Calculations on YScN2 (No. 5) (biaxial ε∥ = +2%, (010) plane) with r²SCAN yield a maximum first-shell bond length around yttrium of 2.457 angstrom and a strain along the (010) plane normal of -0.905 %.